Simulation summary

r2SCAN+rVV10 predicts that a coherent epitaxial Pt film on Ta(100) has a biaxial misfit strain (positive if stretched) (against its own fcc (100)) of 18.7 % and a biaxial misfit strain (positive if stretched) (against bcc (100) at the same volume per atom) of 5.7 %.

r2SCAN+rVV10 predicts that a coherent epitaxial Os film on Pd(110) has a biaxial misfit strain (positive if stretched) (against fcc (110) at the same volume per atom) of 1.9 %.

r2SCAN+rVV10 predicts that a coherent epitaxial Cu film on Re(0001) has a biaxial misfit strain (positive if stretched) (against its own fcc (111)) of 9.3 %.

r2SCAN+rVV10 gives a coherent epitaxial Ru film on Ir(100) a biaxial misfit strain (positive if stretched) (against fcc (100) at the same volume per atom) of 1.7 %.

r2SCAN+rVV10 gives pseudomorphic Al on single-layer MoS₂ a biaxial misfit strain (positive if stretched) (against its own fcc (111)) of 12.5 %.

r2SCAN+rVV10 predicts that a coherent epitaxial Re film on Al(100) has a biaxial misfit strain (positive if stretched) (against fcc (100) at the same volume per atom) of 2.8 %.

r2SCAN+rVV10 gives a coherent epitaxial Rh film on Ni(100) a biaxial misfit strain (positive if stretched) (against its own fcc (100)) of -8.5 %.

r2SCAN+rVV10 gives a coherent epitaxial Ag film on Pt(100) a biaxial misfit strain (positive if stretched) (against its own fcc (100)) of -3.7 %.

r2SCAN+rVV10 predicts that a coherent epitaxial Zn film on Rh(111) has a biaxial misfit strain (positive if stretched) (against its own hcp (0001)) of 3.2 %.

r2SCAN+rVV10 predicts that pseudomorphic Al on bare TiC(100) has a biaxial misfit strain (positive if stretched) (against its own fcc (100)) of 8.3 % and a biaxial misfit strain (positive if stretched) (against bcc (100) at the same volume per atom) of -3.5 %.

r2SCAN+rVV10 predicts that pseudomorphic Os on Rh(111) has a biaxial misfit strain (positive if stretched) (against its own hcp (0001)) of -1.9 %.

r2SCAN+rVV10 predicts that a coherent epitaxial Re film on Nb(100) has a biaxial misfit strain (positive if stretched) (against bcc (100) at the same volume per atom) of 7.0 %.

r2SCAN+rVV10 gives an epitaxial Ti film lattice-matched in plane to bare cubic TaN(100) a biaxial misfit strain (positive if stretched) (against bcc (100) at the same volume per atom) of -4.6 %.

r2SCAN+rVV10 gives a coherently strained Ag film on bare ZrN(100) a biaxial misfit strain (positive if stretched) (against its own fcc (100)) of 12.3 % and a biaxial misfit strain (positive if stretched) (against bcc (100) at the same volume per atom) of 0.0 %.

r2SCAN+rVV10 gives a coherent epitaxial Re film on Pd(100) a biaxial misfit strain (positive if stretched) (against fcc (100) at the same volume per atom) of 0.3 %.

r2SCAN+rVV10 gives pseudomorphic V on Nb(110) a biaxial misfit strain (positive if stretched) (against its own bcc (110)) of 10.7 %.